{"formula": "pristine aluminum (111) substrate", "case": "surface Al atom (bonded to 8 Al, and to 2 O of the adsorbate; 0.2 Å above the adsorbate-free surface's top heavy atom) beside reacted dicobalt hexacarbonyl tert-butylacetylene (rearranged), coverage 0.91 per nm²", "xc": "r²SCAN+rVV10", "remark": "other products may be lower", "shortest bond length Al-Al [Å]": 2.77, "longest bond length Al-Al [Å]": 3.00, "shortest bond length Al-O (to the adsorbate) [Å]": 1.93, "longest bond length Al-O (to the adsorbate) [Å]": 1.97}